We ran HSE06 on Li2GaVO4 (space group I-4, tetragonal) and found that its E_form is -2.25 eV atom⁻¹.
We ran PBEsol on KZn4P2As (space group P4/mmm, tetragonal) and found that its bulk modulus B is 41 GPa.
When Y2W2S9 (space group P-1, triclinic) is calculated with PBEsol (remark: without LO-TO splitting), the highest optical phonon frequency at Γ is 474 cm-1.
When CrFe2I6 (space group C2/m) is calculated with r²SCAN+rVV10, the mean distance between the chromium site and the 6 closest atoms is 2.867 Å.
We ran PBEsol on Hg5SeTe4 (space group Imm2) and found that its softest optical mode frequency at q = 0 (negative if unstable) is 19.01 cm-1.
We ran PET-OMat-S (machine-learned potential) on Cu2ZnPbSe4 (space group I-4, tetragonal) and found that its E_form is -0.33 eV atom⁻¹.
We ran LDA+U on NiGa2O4 (space group P-3m1) and found that its maximum site-projected spin moment is 1.762 μ_B.
We ran PBEsol on BaTiN2 (space group P4/nmm, tetragonal) and found that its softest optical mode frequency at q = 0 (negative if unstable) is 81.75 cm-1.
When CdNi2Ga (space group P4/mmm, tetragonal) is calculated with HSE06, the mean density of states in a window of roughly ±0.2 eV centred on EF is 0.398 states/eV per atom, the Fermi velocity averaged over the Fermi surface is 6.954 10⁵ m/s, the Voigt–Reuss–Hill shear modulus is 45.20 GPa, the isotropic Young's modulus in the Voigt–Reuss–Hill (VRH) scheme is 122.0 GPa, the second-order elastic constant C11 is 164.5 GPa and the second-order elastic constant C12 is 127.1 GPa.
We ran PBEsol on Mg3ZnO4 (space group Pmm2, orthorhombic) (P = 16 GPa) and found that its atomic volume is 10.1 Å³/atom.
We ran HSE06 on Rb2HfCl6 (space group R-3) and found that its calculated band gap is 5.55 eV.
When WTi2Al (space group P42/mmc, tetragonal) (lattice parameters set to WMo2Al values) is calculated with HSE06, the mean density of states in a window of roughly ±0.2 eV centred on EF is 1.085 states/eV per atom.